Simulation summary

wurtzite zinc monoxide, vacancy-In pair (v$_\text{Zn}$–In$_\text{Zn}$), charge 0, spin 1/2, about C1 symmetry, nucleus: Zn with 4 O at 1.96 to 1.98 Å, 4.8 Å from the atom with the most spin; r²SCAN on HSE06 geometries; quadrupole coupling eQVzz/h of ⁶⁷Zn -1.96 MHz; net spin on the atom (in its Voronoi cell) 0.003 electrons
diamond cubic elemental silicon (space group Fd$\bar{3}$m, no. 227), F-Zn pair (F$_\text{i}$–Zn$_\text{Si}$), charge +1, spin 1, about Cs symmetry, nucleus: Zn with 1 F at 2.09 Å and 3 Si at 2.42 to 2.44 Å, part of the defect, 2.44 Å from the atom with the most spin; HSE06 (remark: the ground state is unsure; not fully relaxed; sensitive to the k-mesh); quadrupole coupling eQVzz/h of ⁶⁷Zn 27.5 MHz; field-gradient asymmetry η 0.10; net spin on the atom (in its Voronoi cell) 0.237 electrons; net s spin on the atom (in its PAW sphere) -0.013 electrons; net p spin on the atom (in its PAW sphere) 0.135 electrons; net d spin on the atom (in its PAW sphere) 0.010 electrons
indium gallium zinc oxide (InGaZnO$_4$) (space group P2/m, no. 10), Zn antisite on the In site (Zn$_\text{In}$), Ga and Zn ordered in rows, charge 0, spin 1/2, on the In site with 6 O at a mean 2.19 Å, about C2h symmetry, nucleus: Zn with 4 O at 1.97 to 2.00 Å, 2.0 Å from the atom with the most spin, mean of 4 alike; HSE06; quadrupole coupling eQVzz/h of ⁶⁷Zn 6.18 MHz; field-gradient asymmetry η 0.30; net spin on the atom (in its Voronoi cell) 0.006 electrons; net s spin on the atom (in its PAW sphere) -0.002 electrons; net d spin on the atom (in its PAW sphere) 0.009 electrons
bixbyite In2O3 (space group Ia-3), Zn on In's site, charge +1, spin 1, on the In site with 6 O at a mean 2.19 Å, about C2 symmetry, nucleus: Zn with 4 O at 1.97 to 2.11 Å, part of the defect, 2.6 Å from the atom with the most spin; PBEsol on HSE06 geometries (remark: a lower, rearranged state exists); quadrupole coupling eQVzz/h of ⁶⁷Zn -6.98 MHz; net spin on the atom (in its Voronoi cell) 0.040 electrons